Calculated properties

Within ωB97M-V//ωB97X-D3(BJ), gaseous allyl (name: allyl radical) is found to have a C 2p share of the extra electron's orbital in the relaxed anion of 98 % and a root-mean-square radius of the extra electron's orbital in the relaxed anion of 2.0 Å.
Within ωB97M-V//ωB97X-D3(BJ), gaseous CF3CH=CHCF3 (name: (E)-1,1,1,4,4,4-hexafluoro-2-butene) is found to have a C 2p share of the extra electron's orbital in the relaxed anion of 86 %, a F 2p share of the extra electron's orbital in the relaxed anion of 9 % and a root-mean-square radius of the extra electron's orbital in the relaxed anion of 1.8 Å.
Within ωB97M-V//ωB97X-D3(BJ), gaseous HC3N (name: cyanoacetylene) is found to have a C 2p share of the extra electron's orbital in the relaxed anion of 66 %, a N 2p share of the extra electron's orbital in the relaxed anion of 13 %, a C 2s share of the extra electron's orbital in the relaxed anion of 10 %, a share of the extra electron's orbital in the relaxed anion that lies outside the free atoms' occupied shells of 9 % and a root-mean-square radius of the extra electron's orbital in the relaxed anion of 1.9 Å.
Within ωB97M-V//ωB97X-D3(BJ), gaseous IrH(CO)4 (name: tetracarbonylhydridoiridium) is found to have a C 2p share of the extra electron's orbital in the relaxed anion of 46 %, a O 2p share of the extra electron's orbital in the relaxed anion of 24 %, a Ir 5d share of the extra electron's orbital in the relaxed anion of 10 %, a H 1s share of the extra electron's orbital in the relaxed anion of 9 %, a C 2s share of the extra electron's orbital in the relaxed anion of 5 % and a share of the extra electron's orbital in the relaxed anion that lies outside the free atoms' occupied shells of 5 %.
gaseous SnH2(CO) (name: carbonyldihydridotin) was studied in ωB97M-V//ωB97X-D3(BJ), where its C 2p share of the extra electron's orbital in the relaxed anion equals 37 %, its Sn 5p share of the extra electron's orbital in the relaxed anion equals 31 %, its O 2p share of the extra electron's orbital in the relaxed anion equals 19 %, its C 2s share of the extra electron's orbital in the relaxed anion equals 4 %, its share of the extra electron's orbital in the relaxed anion that lies outside the free atoms' occupied shells equals 8 % and its root-mean-square radius of the extra electron's orbital in the relaxed anion equals 2.2 Å.
Within ωB97M-V//ωB97X-D3(BJ), gaseous GeCl2(py) (name: dichloro(pyridine)germanium) is found to have a C 2p share of the extra electron's orbital in the relaxed anion of 73 %, a N 2p share of the extra electron's orbital in the relaxed anion of 22 % and a root-mean-square radius of the extra electron's orbital in the relaxed anion of 2.0 Å.
Within ωB97M-V//ωB97X-D3(BJ), gaseous BF3(NCMe) (name: (acetonitrile)trifluoroboron) is found to have a C 2p share of the extra electron's orbital in the relaxed anion of 38 %, a N 2p share of the extra electron's orbital in the relaxed anion of 33 %, a C 2s share of the extra electron's orbital in the relaxed anion of 11 %, a H 1s share of the extra electron's orbital in the relaxed anion of 5 %, a share of the extra electron's orbital in the relaxed anion that lies outside the free atoms' occupied shells of 9 % and a root-mean-square radius of the extra electron's orbital in the relaxed anion of 1.7 Å.
gaseous Hf(OMe)4(NCMe) (name: (acetonitrile)tetramethoxohafnium) was studied in ωB97M-V//ωB97X-D3(BJ), where its C 2p share of the extra electron's orbital in the relaxed anion equals 35 %, its N 2p share of the extra electron's orbital in the relaxed anion equals 33 %, its C 2s share of the extra electron's orbital in the relaxed anion equals 12 %, its Hf 5d share of the extra electron's orbital in the relaxed anion equals 5 %, its H 1s share of the extra electron's orbital in the relaxed anion equals 5 % and its share of the extra electron's orbital in the relaxed anion that lies outside the free atoms' occupied shells equals 8 %.
Within ωB97M-V//ωB97X-D3(BJ), gaseous Ni(CO)2 (name: dicarbonylnickel) is found to have a C 2p share of the extra electron's orbital in the relaxed anion of 65 %, a O 2p share of the extra electron's orbital in the relaxed anion of 22 %, a share of the extra electron's orbital in the relaxed anion that lies outside the free atoms' occupied shells of 13 % and a root-mean-square radius of the extra electron's orbital in the relaxed anion of 2.4 Å.
Within ωB97M-V//ωB97X-D3(BJ), gaseous CCl2 (name: dichloromethylene) is found to have a C 2p share of the extra electron's orbital in the relaxed anion of 74 %, a Cl 3p share of the extra electron's orbital in the relaxed anion of 21 %, a share of the extra electron's orbital in the relaxed anion that lies outside the free atoms' occupied shells of 4 % and a root-mean-square radius of the extra electron's orbital in the relaxed anion of 1.5 Å.
gaseous c-C5F8 (name: octafluorocyclopentene) was studied in ωB97M-V//ωB97X-D3(BJ), where its C 2p share of the extra electron's orbital in the relaxed anion equals 68 %, its F 2p share of the extra electron's orbital in the relaxed anion equals 15 %, its C 2s share of the extra electron's orbital in the relaxed anion equals 10 %, its share of the extra electron's orbital in the relaxed anion that lies outside the free atoms' occupied shells equals 7 % and its root-mean-square radius of the extra electron's orbital in the relaxed anion equals 1.7 Å.
Within ωB97M-V//ωB97X-D3(BJ), gaseous RhCp(CO)2 (name: dicarbonyl(cyclopentadienyl)rhodium) is found to have a C 2p share of the extra electron's orbital in the relaxed anion of 39 %, a Rh 4d share of the extra electron's orbital in the relaxed anion of 34 %, a C 2s share of the extra electron's orbital in the relaxed anion of 13 %, a O 2p share of the extra electron's orbital in the relaxed anion of 8 %, a share of the extra electron's orbital in the relaxed anion that lies outside the free atoms' occupied shells of 6 % and a root-mean-square radius of the extra electron's orbital in the relaxed anion of 2.2 Å.
gaseous C6F5 (name: pentafluorophenyl radical) was studied in ωB97M-V//ωB97X-D3(BJ), where its C 2p share of the extra electron's orbital in the relaxed anion equals 69 %, its C 2s share of the extra electron's orbital in the relaxed anion equals 21 %, its F 2p share of the extra electron's orbital in the relaxed anion equals 5 %, its share of the extra electron's orbital in the relaxed anion that lies outside the free atoms' occupied shells equals 4 % and its root-mean-square radius of the extra electron's orbital in the relaxed anion equals 1.4 Å.
Within ωB97M-V//ωB97X-D3(BJ), gaseous CuCp(CO) (name: carbonyl(cyclopentadienyl)copper) (remark: the ion is at best metastable) is found to have a C 2p share of the extra electron's orbital in the relaxed anion of 62 %, a O 2p share of the extra electron's orbital in the relaxed anion of 22 %, a Cu 4s share of the extra electron's orbital in the relaxed anion of 4 %, a share of the extra electron's orbital in the relaxed anion that lies outside the free atoms' occupied shells of 7 % and a root-mean-square radius of the extra electron's orbital in the relaxed anion of 1.9 Å.
gaseous Htfac (name: trifluoroacetylacetone (enol)) was studied in ωB97M-V//ωB97X-D3(BJ), where its C 2p share of the extra electron's orbital in the relaxed anion equals 64 %, its O 2p share of the extra electron's orbital in the relaxed anion equals 24 % and its root-mean-square radius of the extra electron's orbital in the relaxed anion equals 2.0 Å.
Within ωB97M-V//ωB97X-D3(BJ), gaseous Ni(C2Me2)(CO)2 (name: (2-butyne)dicarbonylnickel) (remark: more diffuse functions might bind the anion more; the ion is at best metastable) is found to have a C 2p share of the extra electron's orbital in the relaxed anion of 60 %, a O 2p share of the extra electron's orbital in the relaxed anion of 19 %, a Ni 3d share of the extra electron's orbital in the relaxed anion of 7 %, a share of the extra electron's orbital in the relaxed anion that lies outside the free atoms' occupied shells of 12 % and a root-mean-square radius of the extra electron's orbital in the relaxed anion of 2.3 Å.